Computed values

Within r²SCAN, CuZn2P2O8 (space group P-1) is found to have a formation energy per atom of -1.99 eV atom⁻¹.
Within GGA-PBEsol, CuAlSeTe (space group Cc, #9) is found to have a formation energy per atom of -0.44 eV atom⁻¹.
Within GGA-PBEsol, triclinic ruthenium tetraphosphide is found to have a formation energy per atom of -0.52 eV atom⁻¹.
Ba2SrMg2As4 (barium strontium magnesium arsenide) (space group C2/m, #12) was studied in PET-OMat-S (machine-learned potential), where its formation energy per atom equals -0.98 eV atom⁻¹.
the Zr-Mo-Rh compound Zr2MoRh (space group Fm-3m, #225) was studied in r²SCAN+rVV10 (remark: doubtful: it includes the strain energy of another functional's geometry), where its formation energy per atom equals -0.46 eV atom⁻¹.
Within WC, the La-Y-Sn compound La4YSn3 (space group I4/mcm, #140) (remark: doubtful: it includes the strain energy of another functional's geometry) is found to have a formation energy per atom of -0.74 eV atom⁻¹.
Within r²SCAN+SOC, ZrTi3Nb2Sb2 (zirconium titanium niobium antimonide) (space group I4mm, #107) is found to have a formation energy per atom of -0.39 eV atom⁻¹.
Within HSE, Rb4Cd4O2Se3S (space group P1, #1) is found to have a formation energy per atom of -1.08 eV atom⁻¹.
the Ta-Mo-Al-Ni compound Ta2MoAl8Ni (space group P3m1, #156) was studied in PET-OMat-S (machine-learned potential), where its formation energy per atom equals -0.24 eV atom⁻¹.
Ta2RuCoSi2 (tantalum ruthenium cobalt silicide) (space group R-3m, #166) was studied in PET-OMat-S (machine-learned potential), where its formation energy per atom equals -0.21 eV atom⁻¹.
Rh2AgZn3 (space group Cmmm) was studied in rev-vdW-DF2 (remark: doubtful: it includes the strain energy of another functional's geometry), where its formation energy per atom equals -0.31 eV atom⁻¹.
Within GGA-PBEsol, Ba4Hg2AsP3 (space group P1, #1) is found to have a formation energy per atom of -0.88 eV atom⁻¹.
Within GGA-PBEsol, PtCo3Ge4 (platinum cobalt germanide) (space group Pm, #6) is found to have a formation energy per atom of -0.36 eV atom⁻¹.
Within optB86b-vdW, the Ir-Cu compound IrCu3 (space group P63/mmc, #194) (remark: doubtful: it includes the strain energy of another functional's geometry) is found to have a formation energy per atom of 0.16 eV atom⁻¹.
La3Y3PSb5 (space group P1, #1) was studied in GGA-PBEsol, where its formation energy per atom equals -1.26 eV atom⁻¹.
Ga4TeSeS2 (space group Pm, #6) was studied in r²SCAN+D3(BJ)-ATM, where its formation energy per atom equals -0.66 eV atom⁻¹.